Computed values

DFT-r2SCAN gives Cu4Ni5 in No. 139 an absorptive part ε2 of the interband dielectric function averaged from 800 to 2500 nm of 37.
DFT-r2SCAN predicts that GaMo2 in No. 139 has an absorptive part ε2 of the interband dielectric function averaged from 800 to 2500 nm of 17.
DFT-r2SCAN predicts that Y6SiAs2Se3 in No. 12 has an absorptive part ε2 of the interband dielectric function averaged from 800 to 2500 nm of 1.4.
DFT-r2SCAN predicts that Al2ZnPd3 in No. 123 has an absorptive part ε2 of the interband dielectric function averaged from 800 to 2500 nm of 15.
DFT-r2SCAN gives PdNi5 in No. 65 an absorptive part ε2 of the interband dielectric function averaged from 800 to 2500 nm of 36.
DFT-r2SCAN gives Ca2ScPd9 in P4/mmm an absorptive part ε2 of the interband dielectric function averaged from 800 to 2500 nm of 18.
DFT-r2SCAN gives ZnCo3Ti2 in No. 123 an absorptive part ε2 of the interband dielectric function averaged from 800 to 2500 nm of 23.
DFT-r2SCAN gives FeMnTiHf in No. 99 an absorptive part ε2 of the interband dielectric function averaged from 800 to 2500 nm of 24.
DFT-r2SCAN gives CoFe2V in No. 123 an absorptive part ε2 of the interband dielectric function averaged from 800 to 2500 nm of 29.
DFT-r2SCAN predicts that Ni3Pt4Si in I4/mmm has an absorptive part ε2 of the interband dielectric function averaged from 800 to 2500 nm of 48.
DFT-r2SCAN predicts that Sn3GaCa4 in No. 25 has an absorptive part ε2 of the interband dielectric function averaged from 800 to 2500 nm of 8.5.
DFT-r2SCAN gives CoMoY2Si2C in No. 8 an absorptive part ε2 of the interband dielectric function averaged from 800 to 2500 nm of 27.
DFT-r2SCAN predicts that ScYGeSe in No. 160 has an absorptive part ε2 of the interband dielectric function averaged from 800 to 2500 nm of 14.
DFT-r2SCAN predicts that Ga2PdSc in No. 62 has an absorptive part ε2 of the interband dielectric function averaged from 800 to 2500 nm of 29.
DFT-r2SCAN predicts that Pt3YSb in No. 107 has an absorptive part ε2 of the interband dielectric function averaged from 800 to 2500 nm of 27.
DFT-r2SCAN gives Pb3Zr5S in No. 193 an absorptive part ε2 of the interband dielectric function averaged from 800 to 2500 nm of 31.
r²SCAN+rVV10 gives BiIn4Te2 in No. 12 an absorptive part ε2 of the interband dielectric function averaged from 800 to 2500 nm of 30.
r²SCAN+rVV10 gives Bi3Se4 in No. 12 an absorptive part ε2 of the interband dielectric function averaged from 800 to 2500 nm of 8.7.
DFT-r2SCAN predicts that AlCaSi in No. 109 has an absorptive part ε2 of the interband dielectric function averaged from 800 to 2500 nm of 12.
DFT-r2SCAN predicts that MgCoRu2C in P4/mmm has an absorptive part ε2 of the interband dielectric function averaged from 800 to 2500 nm of 38.
DFT-r2SCAN gives rock-salt SnP in Fm-3m an absorptive part ε2 of the interband dielectric function averaged from 800 to 2500 nm of 0.18.
DFT-r2SCAN predicts that TbRuAsO in P4/nmm has an absorptive part ε2 of the interband dielectric function averaged from 800 to 2500 nm of 4.6.
DFT-r2SCAN gives Sc2MgPd4Ga in R-3m an absorptive part ε2 of the interband dielectric function averaged from 800 to 2500 nm of 27.
DFT-r2SCAN predicts that In2Rh3Ti2 in No. 166 has an absorptive part ε2 of the interband dielectric function averaged from 800 to 2500 nm of 26.